With B3LYP, we obtain for Hf2Mg2O8Sn [#12] a computed smallest direct gap of 5.918 eV.
With OFR2, we obtain for Fe4NiPd2Rh [#123] a computed band gap of 0.00 eV.